r2SCAN meta-GGA gives Ni5Cu2Ga2 (space group C2/m, No. 12) a ρλ along the worst axis of 13.2 ×10⁻¹⁶ Ω m².

r2SCAN meta-GGA gives BiCu6S6 (space group Cm, No. 8) a ρλ along the worst axis of 64.9 ×10⁻¹⁶ Ω m².

r2SCAN meta-GGA predicts that Ba3Mg4In2 (space group C2/m, No. 12) has a ρλ along the worst axis of 31.1 ×10⁻¹⁶ Ω m².

r2SCAN meta-GGA predicts that EuNi6S8 (space group R-3, No. 148) has a ρλ along the worst axis of 78.3 ×10⁻¹⁶ Ω m² and a transport spin polarisation of 96 %.

r2SCAN meta-GGA predicts that La2Y3Ag3 (space group Immm, No. 71) has a ρλ along the worst axis of 21.3 ×10⁻¹⁶ Ω m².

r²SCAN+rVV10 gives PdTeSe4 (space group C2/m, No. 12) a ρλ along the worst axis of 190 ×10⁻¹⁶ Ω m².

r2SCAN meta-GGA gives V4SbSe8 (space group I-4m2, No. 119) a ρλ along the worst axis of 63.9 ×10⁻¹⁶ Ω m² and a transport spin polarisation of -40 %.

r2SCAN meta-GGA gives La2Ni4Sn3Ge (space group P-4m2, No. 115) a ρλ along the worst axis of 21.6 ×10⁻¹⁶ Ω m².

r2SCAN meta-GGA predicts that Zr2IrSi (space group Amm2) has a ρλ along the worst axis of 15.7 ×10⁻¹⁶ Ω m².

r2SCAN meta-GGA gives YScRhPt (space group P4mm, No. 99) a ρλ along the worst axis of 12.5 ×10⁻¹⁶ Ω m².

r2SCAN meta-GGA gives CoRh2Pt3 (space group P21/m, No. 11) a ρλ along the worst axis of 10.8 ×10⁻¹⁶ Ω m² and a transport spin polarisation of 7 %.

r2SCAN meta-GGA gives Ni12GaSn3 (space group P4/mmm, No. 123) a ρλ along the worst axis of 49.0 ×10⁻¹⁶ Ω m² and a transport spin polarisation of 24 %.

r2SCAN meta-GGA predicts that Ca4Au3Si (space group Pmm2, No. 25) has a ρλ along the worst axis of 37.7 ×10⁻¹⁶ Ω m².

r2SCAN meta-GGA predicts that La2HfPd9 (space group P4/mmm) has a ρλ along the worst axis of 28.5 ×10⁻¹⁶ Ω m².

r2SCAN meta-GGA predicts that La12InSn3 (space group P4/mmm, No. 123) has a ρλ along the worst axis of 17.9 ×10⁻¹⁶ Ω m² and a transport spin polarisation of 2 %.

r2SCAN meta-GGA predicts that FeSn2 (space group I4/mcm) has a ρλ along the worst axis of 41.4 ×10⁻¹⁶ Ω m².

r2SCAN meta-GGA gives Sc2Ru5B2Sb (space group P4/mbm, No. 127) a ρλ along the worst axis of 28.1 ×10⁻¹⁶ Ω m².

r2SCAN meta-GGA predicts that La2YIn (space group I4/mmm, No. 139) has a ρλ along the worst axis of 19.2 ×10⁻¹⁶ Ω m².

r2SCAN meta-GGA gives La6Rh3Te (space group P21/m) a ρλ along the worst axis of 67.8 ×10⁻¹⁶ Ω m².

r2SCAN meta-GGA gives Fe3Pd4 (space group C2/m, No. 12) a ρλ along the worst axis of 14.2 ×10⁻¹⁶ Ω m² and a transport spin polarisation of 60 %.

r2SCAN meta-GGA gives MnRu5 (space group P-62m, No. 189) a ρλ along the worst axis of 14.9 ×10⁻¹⁶ Ω m².

r2SCAN meta-GGA predicts that Cu12Ga3Al (space group P4/mmm, No. 123) has a ρλ along the worst axis of 8.14 ×10⁻¹⁶ Ω m².

r2SCAN meta-GGA predicts that Ta2BeP (space group P21/m, No. 11) has a ρλ along the worst axis of 17.8 ×10⁻¹⁶ Ω m².

r2SCAN meta-GGA predicts that Pd8Cu2Ag (space group C2/m) has a ρλ along the worst axis of 14.5 ×10⁻¹⁶ Ω m² and a transport spin polarisation of 11 %.

r2SCAN meta-GGA predicts that Ca2Cu3ZnP4 (space group P-4m2, No. 115) has a ρλ along the worst axis of 324 ×10⁻¹⁶ Ω m².

r2SCAN meta-GGA gives YScNiCu (space group Amm2, No. 38) a ρλ along the worst axis of 24.9 ×10⁻¹⁶ Ω m².

r2SCAN meta-GGA predicts that Pd3PtGa (space group Pnma) has a ρλ along the worst axis of 17.9 ×10⁻¹⁶ Ω m².

r2SCAN meta-GGA gives Rh2InSi2 (space group I4/mmm, No. 139) a ρλ along the worst axis of 22.9 ×10⁻¹⁶ Ω m².

r2SCAN meta-GGA predicts that Ba2RhZn (space group P21/m, No. 11) has a ρλ along the worst axis of 42.4 ×10⁻¹⁶ Ω m².

r2SCAN meta-GGA predicts that VMo3P2 (space group Immm, No. 71) has a ρλ along the worst axis of 13.8 ×10⁻¹⁶ Ω m².

r2SCAN meta-GGA predicts that Rh2MoGa (space group P4/mmm) has a ρλ along the worst axis of 13.1 ×10⁻¹⁶ Ω m².

r2SCAN meta-GGA gives Mg2RhAg2 (space group Cmmm, No. 65) a ρλ along the worst axis of 14.5 ×10⁻¹⁶ Ω m².